Computed values

Calculations on MoO2Cl2 adsorbed on a full inhibitor layer of bis(dimethylamino)dimethylsilane (bound by SiMe2(NMe2)2 → SiC6H17N2* + ½ H2; 1.9 per nm²), less one molecule per cell, on clean ruthenium (0001) surface (1.57 nm² periodic slab, gas held at 10 Pa) with transition-state theory on optB88-vdW//r²SCAN+rVV10 (remark: not checked against measurements; with estimated vibrations) yield a log10 of the equilibrium fractional coverage by the intact molecule, ignoring reactions (400 °C) of 0.0.
Calculations on the Si-N cleavage reaction in the SiN_x wet etch by aqueous HCl (model cluster Si(NHSiH3)3-NH2) (associative reaction path, 1 M etchant as a preformed complex, 3 added explicit waters) with ωB97M-V/SMD//B3LYP-D4 (remark: this method missed its lab check) yield an electronic energy of the reactant complex relative to the separated reactants of -88.7 kJ/mol, an electronic energy of the first transition state relative to the separated reactants (Si-Cl forms) of -59.9 kJ/mol, an electronic energy of the intermediate relative to the separated reactants (adduct) of -74.6 kJ/mol, an electronic energy of the second transition state relative to the separated reactants (Si-N breaks) of -34.8 kJ/mol and an electronic energy of the product complex relative to the separated reactants of -49.3 kJ/mol.
Calculations on S on As's site at the coherent twin boundary on (111) in GaAs in F-43m (a rotation twin, charge +1) with HSE06 on r²SCAN geometries (VASP) (remark: not checked against measurements; uncertain by about 0.005 eV from the potential step across the fault) yield a segregation energy (on the site nearest the fault plane, negative if bound, from the side of the polar fault on which the guest's energy is lower) of -0.018 eV.
With r²SCAN+rVV10, we obtain for Hf(NEtMe)4 adsorbed on amorphous InGaZnO4 with 6.9 OH per nm² (molecular adsorption, coverage 0.43 nm⁻²) (remark: one small patch, and a learned potential made the glass; the surface is metastable, as it has a lower form; at best metastable, as a reacted form is lower in r2SCAN+rVV10) a shortest bond from adsorbate Hf to surface O of 2.19 Å, a shortest bond from adsorbate N to surface Ga of 2.00 Å, a shortest hydrogen bond (O-H···N, from the surface's H to the acceptor) of 1.78 Å, a largest change in Hf-N bond length on adsorption of 0.227 Å, a largest change in C-N bond length on adsorption of 0.028 Å and a largest change in C-H bond length on adsorption of -0.011 Å.
With r2SCAN meta-GGA, we obtain for a Ga atom (bonded to 4 O; 3.66 Å from the defect) at an O vacancy holding one H (charge -1; as H on metal; the missing O was bonded to 1 In, 1 Ga and 2 Zn; nearest metals Zn at 1.4 Å, Ga at 1.6 Å, Zn at 2.3 Å, In at 2.4 Å and Ga at 3.4 Å) in a-InGaZnO (In:Ga:Zn = 1:3:2) (remark: such values missed their lab check; a learned potential made the glass; it may ionize in a larger cell; metals trap two of the electrons, and in HSE06 such forms are almost never as stable as charge +1) a quadrupole coupling C_Q of ⁷¹Ga of 20.1 MHz and a field-gradient asymmetry η of 0.56.
Calculations on NH2NH(a) → NH2N(a) + H(a) on the Rh(111) facet with RPBE//rev-vdW-DF2 yield an activation barrier from the adsorbed reactant of 1.24 eV.
Calculations on the reaction cyclo[CCHCHCHCH]* → CHCHCHCHC* on Mo(321) with r²SCAN+rVV10//rev-vdW-DF2 (remark: the same calculation in rev-vdW-DF2 missed its lab check; the barrier may be far too high, as the path may not begin at the reactant's lowest pose) yield an activation barrier from the adsorbed reactant of 1.11 eV.
Calculations on Te(tBu)2 adsorbed on α-cristobalite SiO2(101) with 4.9 single silanols per nm² (molecular adsorption, coverage 0.61 nm⁻²) with r²SCAN+rVV10 yield a net Bader charge on the adsorbate of 0.12 e and a vacuum level shift on adsorption of -0.63 eV.